{"compound": "amorphous mixed oxide of indium, gallium and zinc in the atomic proportions 2:1:3", "system": "Zn atom (bonded to 4 O; 3.77 Å from the defect) at interstitial H (charge -1; as a hydroxyl; nearest metals Zn at 2.5 Å, Ga at 2.7 Å, Zn at 2.7 Å, In at 2.9 Å and In at 2.9 Å)", "method": "r2SCAN", "remark": "not checked against measurements; a learned potential made the glass; it may ionize in a larger cell; metals trap two of the electrons, and in HSE06 such forms are almost never as stable as charge +1; includes a lasting rearrangement of the glass; without the cell's charged background, about 0.2 eV higher per unit of positive charge; with the core hole its sign may differ", "initial-state Zn 1s binding energy relative to the average for zinc in the defect-free film [eV]": 0.10, "defect-induced initial-state shift in the Zn 1s binding energy of the same atom [eV]": -0.01}
{"compound": "ordered inverse spinel dizinc stannate", "space_group": "P4122, no. 91", "system": "Mo_i", "method": "r²SCAN with HSE06 band edges", "remark": "a lower state may be missing; the guest may have taken a host atom's site; less sure for a partly filled d or f shell; an unsure finite-size correction; the host's gap may be too narrow", "(4+/3+) defect level above the top of the valence band [eV]": 1.82, "(4+/3+) defect level below the bottom of the conduction band [eV]": 1.45}
{"compound": "aqueous-phase Si–N bond cleavage by H2O, aided by F⁻, in the SiN_x model cluster SiF3-N(SiH3)2", "system": "extra explicit waters: 3, etchant: 1 M, mechanism: associative", "method": "ωB97M-V/SMD//B3LYP-D4", "remark": "this method missed its lab check; another of the molecules may react from a side branch more easily; ωB97M-V's Si-N barriers are far below those from measured etch rates", "contribution of the gas-phase electronic energy to Δ‡G at T = 25 °C [kJ mol⁻¹]": 98.1, "implicit-solvent correction to the activation free energy at 25 °C [kJ mol⁻¹]": -33.8, "zero-point correction to the Gibbs free energy barrier at 25 °C [kJ mol⁻¹]": -6.4, "thermal enthalpy part of the Gibbs energy barrier at 25 °C [kJ mol⁻¹]": -5.9, "entropic component of the activation free energy (−TΔS, 25 °C) [kJ mol⁻¹]": 11.9}
{"compound": "SiBr2N(CH3)2* dissociation to SiBrN(CH3)2* and Br* on C54-phase TiSi2(131) with mixed Si/Ti termination (indexed with a < b < c)", "method": "rev-vdW-DF2", "remark": "not checked against measurements; a bond is so stretched that an adsorbate may be little more than its pieces; a pose with a barely broken bond is lower", "ΔE of reaction with adsorbates at infinite separation [eV]": -0.58}
{"compound": "the reaction dmap* → CH3CHCH2N(CH3)CH3* + O* on Al/Cu-terminated θ-CuAl2(101)", "system": "dmap: 1-dimethylamino-2-propoxide", "method": "harmonic transition-state theory on rev-vdW-DF2", "remark": "this method missed its lab check on barriers; the barrier may be too low, as DFT didn't follow the whole path", "lg(k_fwd/s⁻¹) at 200 °C": 2.2, "lg(k_fwd/s⁻¹) at 300 °C": 4.1, "lg(k_fwd/s⁻¹) at 400 °C": 5.5, "log10 of the reverse rate coefficient in s⁻¹ per surface site at 300 °C, for unit coverages of the reacting species": -2.4}
{"compound": "hydroxylated monoclinic HfO2(-111), with 2.3 terminal OH and 2.3 bridging OH per nm²", "system": "reaction O-H* + ZrI4 → O-ZrI3* + HI (first ligand exchange), 1.31 nm² cell", "method": "transition-state theory on rev-vdW-DF2//r²SCAN+rVV10", "remark": "r2SCAN+rVV10 missed its lab check on barriers; other bonds change too", "log10 k_forward in s⁻¹ out of the initial state at 100 °C": -1.7, "log10 k_forward in s⁻¹ out of the initial state at 200 °C": 1.3, "log10 k_forward in s⁻¹ out of the initial state at 300 °C": 3.2, "log10 k_forward in s⁻¹ out of the initial state at 400 °C": 4.6}
{"compound": "zinc blende GaN with Zn on 37.5% of the cation sites and W on 12.5% of the cation sites", "system": "stress-free, one quasi-random Ga24Zn18W6N48 cell", "method": "r²SCAN+rVV10", "remark": "not checked against measurements", "a lattice parameter [angstrom]": 4.565}
{"compound": "HfO2 (polar orthorhombic, No. 29) doped with La and V on 6.25% and 6.25% of the cation sites respectively", "system": "cell and ions relaxed to zero stress, single Hf28La2V2O64 SQS cell, single-domain state, 1 along the long axis, 3 along P measured from the fluorite phase", "method": "r²SCAN+rVV10", "remark": "not checked against measurements; functionals disagree widely", "effective d33,f of a film clamped by its substrate, along c [pm/V]": -3.76}
{"compound": "aluminium nitride", "system": "V_N-Si_Al complex, total magnetic moment 1 μB for q = -1 and 0 μB for q = -2, metastable configuration at q = -1", "method": "DD-r²SCAN", "remark": "one charge is never the lowest (negative U); such values missed their lab check", "spectral width of the emission at T = 0 K (h⁺ capture, initial q = -2) [eV]": 0.50}
{"compound": "bare β-Si3N4(0001)", "system": "band of the antisymmetric deformation of CH3 bonded to two Si (mixed with the antisymmetric deformation of CH3 bonded to N; the higher in wavenumber of 2 such; one mode per cell) at the reacting site after the step SiMe3(NMe2) → SiMe3* + NMe2*, 1.5 nm² cell", "method": "r²SCAN+rVV10", "remark": "such values missed their lab check in r2SCAN+rVV10; the product may have lower forms", "wave number (harmonic) [1/cm]": 1461, "harmonic wavenumber after deuteration (H → D) [1/cm]": 1062}
{"compound": "interstitial Zn near the interface of a-SiO2 on a-InGaZnO4 (interface model 2)", "system": "3.9 Å into the amorphous SiO2 from interface 2, bonded to 3 O at charge +2, unbonded at charge 0", "method": "HSE06", "remark": "one site in one model; this method missed its lab check", "a_iso (67Zn, atom with the most spin, q = +1) [MHz]": 1699.8}
{"compound": "a-GaZnO (Ga:Zn = 1:1)", "system": "O atom (of a hydroxyl; neighbours Ga at 1.90 Å (which has 4 O), Zn at 2.14 Å (4 O), Zn at 2.33 Å (4 O); H at 0.989 Å; 0.99 Å from the defect) at interstitial H (charge +1; as a hydroxyl; nearest metals Ga at 2.4 Å, Ga at 2.6 Å, Zn at 2.6 Å, Zn at 2.6 Å and Zn at 2.6 Å)", "method": "LAK with a full core hole on r²SCAN geometries", "remark": "such values missed their lab check; a learned potential made the glass; includes a lasting rearrangement of the glass", "shift in the O K-edge absorption threshold with respect to the same atom without the defect [eV]": 2.07, "O K-edge XANES centroid shift (same atom, with defect minus without) [eV]": 1.13}
{"compound": "a-GaZnO (Ga:Zn = 5:1)", "system": "O atom (bonded to 3 Ga at 1.88 to 1.90 Å), defect-free, melt-quenched sample 8", "method": "LAK on r²SCAN geometries", "remark": "such values missed their lab check; a learned potential made the glass", "electric quadrupole coupling constant C_Q of the O-17 nucleus [MHz]": 6.25}
{"compound": "inward diffusion of N at the Al-terminated Al3Ta(110) surface", "system": "the most weakly bound atom of an adsorbed layer of 4.3 N atoms/nm² (3 per cell), with the others left on the surface, from its most stable site up to 2.15 Å deep to that 2.15 to 5 Å deep", "method": "BEEF-vdW on rescaled rev-vdW-DF2 geometries", "remark": "not checked against measurements", "overall classical barrier height (ZPE excluded) [eV]": 1.65}
{"compound": "ligand-exchange pathway from TaH2(CH3O)3 + BH3 to TaH3(CH3O)2 + BH2OCH3 in the gas phase", "method": "ωB97X-D3(BJ)", "Ta-H distance (new bond, first product) [angstrom]": 1.77, "Mayer bond order (MBO) of the newly formed Ta–H bond in the first product": 0.97, "partial atomic charge (Hirshfeld) on Ta in product 1 [e]": 0.59, "B–O internuclear separation for the new bond in the second-listed product [angstrom]": 1.34, "B–O Mayer bond order in the second product (new bond)": 1.38, "Hirshfeld charge on B in the second product [e]": 0.19}
{"compound": "Ta-substituted cubic SrTiO3 (Pm-3m) ([Ta] = 1.0×10²¹ cm⁻³, 6.25% of Ti sites)", "system": "periodic neutral impurities, r2SCAN lattice of the undoped host, spin-orbit coupling neglected", "method": "HSE06 on r²SCAN geometries", "remark": "not checked against measurements; forms that distort the whole host were lower", "impurity scattering potential for electrons (rms matrix element times cell volume) at q = 0.80 Å⁻¹ and 0.09 eV from the conduction band edge [eV Å³]": 8}
{"compound": "a-InZnO (In:Zn = 1:3)", "system": "O atom (bonded to 1 In and 3 Zn at 1.93 to 2.18 Å), defect-free, melt-quenched sample 7", "method": "LAK on r²SCAN geometries", "remark": "such values missed their lab check; a learned potential made the glass", "electric quadrupole coupling constant C_Q of the O-17 nucleus [MHz]": -1.38}
{"compound": "perovskite BaTiO3 with 6 Pb for Ba in 8 formula units", "system": "one quasi-random cell, stress-free, space group P4mm", "method": "r²SCAN+rVV10", "remark": "not checked against measurements", "theoretical E_gap [eV]": 2.01}
{"compound": "pentamolybdenum trisilicide", "space_group": "I4/mcm, no. 140", "system": "W5Si3-type phase, under pure shear stress on (010) along [001]", "method": "PBEsol", "remark": "the same calculation in r2SCAN missed its lab check", "ideal shear strength (ISS) taken as the first peak in true stress [GPa]": 16.8}
{"compound": "lone vanadium adatom on suspended monolayer 1H-MoSe2 with one oxygen dopant replacing an Se atom of the upper face", "method": "HSE06+rVV10 on r²SCAN+rVV10 geometries", "remark": "not checked against measurements; a trap on the path costs more to leave; assumes that the spin changes freely", "permeation barrier through the sheet from the upper side, relative to the adsorption site where the atom lands [eV]": 2.25, "through-sheet diffusion barrier from below, starting at the landing site [eV]": 1.71}
{"compound": "C-type Dy2O3", "system": "dysprosium-site rhodium, at the 8a Wyckoff position, CN = 6 (O), d_avg = 2.28 Å, growth conditions most favourable for incorporation, Δμ(Rh) = 0 eV, Δμ(Dy) = -6.89 eV, zero = pure element", "method": "r²SCAN with HSE06 band edges", "remark": "the guest's 4f shell is frozen; not checked against measurements", "energy of formation for net charge +3 with the electron chemical potential at the VBM [eV]": -2.44, "energy of formation for net charge +2 with the electron chemical potential at the VBM [eV]": -1.90, "energy of formation for net charge +1 with the electron chemical potential at the VBM [eV]": -0.64, "energy of formation for net charge 0 with the electron chemical potential at the VBM [eV]": 1.33, "energy of formation for net charge -1 with the electron chemical potential at the VBM [eV]": 5.18, "energy of formation for net charge -2 with the electron chemical potential at the VBM [eV]": 9.29}
{"compound": "theta-aluminium oxide", "system": "V_O-Si_Al complex, charge 0, spin 1/2, on the Al site with 4 O at a mean 1.77 Å and the O site with 3 Al at a mean 1.79 Å, about C1 symmetry, nucleus: Al with 5 O at 1.87 to 2.04 Å, with the most spin", "method": "PBEsol on HSE06 geometries", "remark": "the isotropic part lacks core polarization", "²⁷Al isotropic hyperfine coupling constant [MHz]": 533, "²⁷Al dipolar hyperfine coupling b (A∥ = a_iso + 2b) [MHz]": 20.1}
{"compound": "the reaction Sc(Me-amd)Cp2* → Sc(Me-amd)(Cp)* + (Cp)* on Al/Sc-terminated Al3Sc(111) precovered with 10.3 Sc per nm²", "system": "2.03 nm² cell, Me-amd: N,N'-dimethylacetamidinate", "method": "RPBE//rev-vdW-DF2", "remark": "the path may rise further; only an estimate, as no saddle converged", "Ea,app (from the gas-phase reactant) [eV]": -1.25}
{"compound": "bare CoSi2(111), ending in a Si-Co-Si trilayer", "system": "surface Co atom (bonded to 7 Si, and to Al of the adsorbate; 0.6 Å below the adsorbate-free surface's top heavy atom) beside intact adsorbed Al(NMe2)3, coverage 0.91 per nm²", "method": "r²SCAN+rVV10", "minimum bond distance r_min(Co–Si) [angstrom]": 2.22, "longest Co–Si bond length [angstrom]": 2.34, "substrate–adsorbate bond distance d(Co–Al) [angstrom]": 2.42}
{"compound": "silanol-terminated SiO2 (α-cristobalite, (101) face) with 4.9 single ≡Si–OH sites per nm²", "system": "Hf atom (in Cl2Hf; bonded to 2 Cl, and to 2 O of the surface) of the adsorbed product of the step O-HfCl3* + H → O-HfCl2* + HCl (earlier: HfCl4 binds at O-H and loses Cl as HCl), coverage = 0.61/nm2", "method": "r²SCAN+rVV10", "remark": "the product may have lower forms", "minimum bond distance r_min(Hf–Cl) [angstrom]": 2.32, "longest Hf–Cl bond length [angstrom]": 2.41, "minimum Hf–O bond distance to the substrate [angstrom]": 1.94, "longest Hf–O bond length to the surface [angstrom]": 2.30, "Δz above the uppermost heavy atom of the adsorbate-free surface [angstrom]": 1.1}
{"compound": "zinc-blende GeSi", "system": "Rh_Ge, ordered host, defect in charge state 0, spin 2S = 1", "method": "PBEsol", "remark": "rough, as its electronic state depends on the k-points", "minimum rhodium–silicon separation r_min [angstrom]": 2.29, "radial force constant of the shortest Rh–Si pair [eV/Å²]": 9.9, "Rh–Si distance (2nd to 4th nearest Si atoms) [angstrom]": 2.30, "Rh–Si stretching force constant for the 2nd to 4th nearest Si atoms [eV/Å²]": 8.7}
{"compound": "tetragonal SrTiO3", "space_group": "I4/mcm", "system": "Ru on Ti's site, charge -1, spin 1/2, about C4h symmetry, nucleus: O with 1 Ti at 1.84 Å, 1 Ru at 2.03 Å and 4 Sr at 2.75 to 2.78 Å, 2.03 Å from the atom with the most spin, mean of 2 alike", "method": "HSE06", "remark": "some of the distortion may be the host's own", "¹⁷O A-tensor eigenvalue of smallest magnitude [MHz]": 0.06, "intermediate-magnitude principal value of the ¹⁷O hyperfine tensor [MHz]": 0.06, "¹⁷O A-tensor eigenvalue of largest magnitude [MHz]": 1.93, "core contribution to the ¹⁷O Fermi contact term [MHz]": -0.22}
{"compound": "inward diffusive transport of C at the mixed Al–Ru termination of RuAl(110)", "system": "1.3 C atoms/nm², from the lowest-energy site within 2.15 Å below the surface to the lowest-energy site at a depth of 2.15–4.3 Å", "method": "rev-vdW-DF2 + harmonic transition-state theory", "remark": "not checked against measurements", "decimal logarithm of the rate constant k in reciprocal seconds at 200 °C": -4.7, "decimal logarithm of the rate constant k in reciprocal seconds at 300 °C": -1.6, "decimal logarithm of the rate constant k in reciprocal seconds at 400 °C": 0.6}
{"compound": "monoclinic gallia", "system": "V_Ga-S_O complex, Ga site: 4-fold O coordination, mean distance 1.84 Å, O site: 3-fold Ga coordination, mean distance 1.87 Å, net moment 1 μB (q = +2) and 0 μB (q = +1), metastable geometry for q = +1", "method": "DD-r²SCAN", "remark": "it has rearranged away from the named sites; one charge is never the lowest (negative U); the same atoms are lower as another defect; such barriers missed their lab check, and real ones can be far lower", "Marcus barrier for conduction-band electron capture by the +2 charge state [eV]": 0.00}
{"compound": "the reaction SiHCH3* → CH3* + SiH* on Sc/Si-terminated ScSi(010) (axes c < a < b)", "method": "harmonic transition-state theory on optB88-vdW//rev-vdW-DF2", "remark": "the same calculation in rev-vdW-DF2 missed its lab check on barriers", "lg(k_fwd/s⁻¹) at 200 °C": 8.4, "lg(k_fwd/s⁻¹) at 300 °C": 9.3, "lg(k_fwd/s⁻¹) at 400 °C": 9.9, "log10 of the reverse rate coefficient in s⁻¹ per surface site at 300 °C, for unit coverages of the reacting species": 5.3}
{"compound": "surface reaction HCOOH_ads → COOH_ads + H_ads on Mo(321) with 10.8 × 10¹⁴ cm⁻² of preadsorbed F", "system": "1.11 nm² surface supercell", "method": "harmonic transition-state theory on rev-vdW-DF2", "remark": "this method missed its lab check on clean surfaces' barriers; any barrier to entering the layer is left out", "log10 γ (reaction probability per gas-phase collision with the surface, no blocking by the layer, 300 °C)": -4.7}
{"compound": "zinc blende Al0.75Sc0.25N with As on 4.17% of the anion sites", "system": "stress-free, one quasi-random Al36Sc12N46As2 cell", "method": "HSE06 on r²SCAN+rVV10 geometries", "remark": "not checked against measurements", "VBM relative to wurtzite, aligned at the anions [eV]": 0.16, "CBM relative to wurtzite CBM (aligned at the anions) [eV]": -0.49}